Crystal & Symmetry & Case & Theory & Theoretical electronic band gap [eV] \\
\hline
Cl₆Cs₂LaLi & P4/mmm & P4/mmm configuration, 67% heteroatomic pairs & LDA (VWN) & 3.35 \\